First-principles data

Within HSE06, the Sn_C–V_C pair in cubic diamond (carbon) (charge -1, spin 1/2, about C2h symmetry, nucleus: Sn with 6 C at 2.08 to 2.09 Å, part of the defect, 2.09 Å from the atom with the most spin) is found to have a net spin on the atom (in its Voronoi cell) of 0.001 electrons, a net s spin on the atom (in its PAW sphere) of -0.019 electrons, a net p spin on the atom (in its PAW sphere) of -0.044 electrons, a net d spin on the atom (in its PAW sphere) of 0.120 electrons and a net f spin on the atom (in its PAW sphere) of 0.005 electrons.

The Al_Sn–Ga_Sn pair in rutile tin dioxide (charge -1, spin 1/2, about Cs symmetry, nucleus: Sn with 6 O at 2.04 to 2.11 Å, 3.6 Å from the atom with the most spin) was studied in DD-PBE0 on HSE06 geometries, where its net spin on the atom (in its Voronoi cell) equals 0.000 electrons.

Within DD-PBE0 on HSE06 geometries, the Au_Si–In_Si pair in silicon-I (charge 0, spin 1, about C3v symmetry, nucleus: Si with 4 Si at 2.34 to 2.36 Å, 3.93 Å from the atom with the most spin, mean of 6 alike) (remark: the ground state is unsure) is found to have a net spin on the atom (in its Voronoi cell) of 0.034 electrons.

S on O's site next to Sr on Hf's site in monoclinic HfO2 [P21/c] (charge -1, spin 1/2, on the O site with 3 Hf at a mean 2.08 Å, about C1 symmetry, nucleus: Hf with 6 O at 2.02 to 2.21 Å and 1 S at 2.49 Å, 2.49 Å from the atom with the most spin) was studied in PBEsol on HSE06 geometries (remark: this charge is never the stable one), where its net spin on the atom (in its Voronoi cell) equals 0.004 electrons.

The S_C–N_i pair in 4H-silicon carbide (4H polytype, charge 0, spin 1/2, on the hexagonal site of C, about C1 symmetry, nucleus: Si with 3 C at 1.84 to 1.88 Å, 1 S at 2.14 Å and 1 Si at 2.63 Å, with the most spin) was studied in HSE06 (remark: this charge is never the stable one), where its net spin on the atom (in its Voronoi cell) equals 0.251 electrons, its net s spin on the atom (in its PAW sphere) equals 0.013 electrons, its net p spin on the atom (in its PAW sphere) equals 0.081 electrons and its net d spin on the atom (in its PAW sphere) equals 0.024 electrons.

The B_Ga–Fe_Ga pair in wurtzite gallium nitride (charge -1, spin 2, about C1 symmetry, nucleus: Fe with 4 N at 2.04 to 2.08 Å, part of the defect and with the most spin) was studied in HSE06, where its net spin on the atom (in its Voronoi cell) equals 3.647 electrons, its net s spin on the atom (in its PAW sphere) equals 0.022 electrons, its net p spin on the atom (in its PAW sphere) equals 0.063 electrons and its net d spin on the atom (in its PAW sphere) equals 3.453 electrons.

Within HSE06, the Ga_Zr–Ti_Zr pair in baddeleyite (zirconia) (charge 0, spin 1/2, about C1 symmetry, nucleus: Zr with 7 O at 2.05 to 2.23 Å, 2.15 Å from the atom with the most spin) (remark: a lower, rearranged state exists) is found to have a net spin on the atom (in its Voronoi cell) of -0.015 electrons, a net s spin on the atom (in its PAW sphere) of -0.003 electrons, a net p spin on the atom (in its PAW sphere) of -0.001 electrons and a net d spin on the atom (in its PAW sphere) of -0.012 electrons.

The W_Hf–H_i pair in ordered Hf0.5Zr0.5O2 [Pc] (polar orthorhombic phase, Hf and Zr in alternate (001) planes, charge -2, spin 1/2, about C1 symmetry, nucleus: Hf with 7 O at 2.03 to 2.31 Å, 3.83 Å from the atom with the most spin) was studied in DD-PBE0 on HSE06 geometries, where its net spin on the atom (in its Voronoi cell) equals 0.001 electrons.

Mg on Si's site next to Sn on Si's site in α-quartz SiO2 [P3221] (charge -1, spin 1/2, about C1 symmetry, nucleus: Sn with 4 O at 1.90 to 1.93 Å, part of the defect, 1.93 Å from the atom with the most spin) was studied in DD-PBE0 on HSE06 geometries (remark: HSE06, which gave the structure, may spread the hole too far), where its net spin on the atom (in its Voronoi cell) equals -0.009 electrons.

Within PBEsol on HSE06 geometries, Y on Al's site next to Y on Al's site in α-Al2O3 [R-3c] (charge +1, spin 1/2, about C1 symmetry, nucleus: Y with 9 O at 2.03 to 2.88 Å, part of the defect, 2.51 Å from the atom with the most spin) is found to have a net spin on the atom (in its Voronoi cell) of -0.002 electrons.

Within HSE06, the B_Si–N_O pair in disilicon dinitride oxide [Cmc21] (charge -1, spin 1/2, about C1 symmetry, nucleus: Si with 1 O at 1.63 Å and 3 N at 1.70 to 1.75 Å, 3.93 Å from the atom with the most spin) is found to have a net spin on the atom (in its Voronoi cell) of 0.005 electrons, a net s spin on the atom (in its PAW sphere) of 0.001 electrons, a net p spin on the atom (in its PAW sphere) of 0.002 electrons and a net d spin on the atom (in its PAW sphere) of 0.001 electrons.

The Ti_Hf–V_Si pair in zircon-type hafnium silicate (charge -3, spin 1/2, about Cs symmetry, nucleus: Si with 4 O at 1.62 to 1.63 Å, 3.72 Å from the atom with the most spin) was studied in r2SCAN on HSE06 geometries, where its net spin on the atom (in its Voronoi cell) equals 0.011 electrons.

Within DD-PBE0 on HSE06 geometries, Ta on Ga's site in zinc-blende GaP [F-43m] (charge 0, spin 1, about Td symmetry, nucleus: P with 4 Ga at 2.35 to 2.36 Å, 5.96 Å from the atom with the most spin, mean of 12 alike) is found to have a net spin on the atom (in its Voronoi cell) of 0.005 electrons.

In on Ge's site next to N on Ge's site in diamond-cubic Ge [Fd-3m] (at the measured lattice, charge -1, spin 1/2, about C3v symmetry, nucleus: Ge with 4 Ge at 2.45 to 2.46 Å, 9.72 Å from the atom with the most spin, mean of 3 alike) was studied in r2SCAN on HSE06 geometries (remark: the cell is far too small for this state; sensitive to the k-mesh), where its net spin on the atom (in its Voronoi cell) equals 0.004 electrons.

The point defect Al_La in A-lanthanum oxide (charge -1, spin 1/2, about Cs symmetry, nucleus: La with 7 O at 2.35 to 2.70 Å, 8.62 Å from the atom with the most spin) was studied in PBEsol on HSE06 geometries (remark: the cell is far too small for this state), where its net spin on the atom (in its Voronoi cell) equals 0.005 electrons.